* non-crystalline Al2O3, reaction Al-O + NH3 → Al-NH2 + H-O of one molecule with one Al-O bond, at one 1.77 Å bond picked as typical, with the attacked Al bonded to 4 O, and the leaving O to 3 Al at angles of 115° and 118° to the bond, at the transition state: r2SCAN+rVV10 (remark: a learned potential made the glass; other bonds change too; the attacked bond doesn't fully break; a higher saddle may lie on the way) Bader charge of the attacked Al 2.49 e, Bader charge of the leaving O -1.55 e, Bader charge of the molecule's N -1.68 e, Bader charge of the transferred H 0.65 e